[LDA on PBEsol geometries] titanium monosilicide in #62, random distribution of Ti on the Si sublattice, starting from ferromagnetic order, with defects on 12% of silicon positions, or 6.2 out of 100 sites in the crystal (remark: relaxed without spin): density of states at the Fermi level = 0.64 states/(eV atom)